| Crystal | Symmetry | Case | Theory | Remark | Formation energy [eV/atom] |
|---|---|---|---|---|---|
| BaCaPd4Sb4 | I4/mmm, tetragonal | - | vdW-DF-C09 | doubtful: it includes the strain energy of another functional's geometry | -0.58 |
| NbWS4 | - | sheet | PBE | - | -1.01 |
| SrTi2HfO6 | P4/mmm, tetragonal | - | r²SCAN | - | -3.00 |
| NbWMo2Se8 | P3m1, trigonal | - | LAK | doubtful: it includes the strain energy of another functional's geometry | -0.62 |